Simulation summary

MgGa₂GeN₄ (space group I-4, No. 82), +1.5% equibiaxial strain in (110) / PBEsol / lowest optical phonon frequency at Γ (imaginary shown as negative) 196.3 cm-1 / mean high-frequency relative permittivity 5.783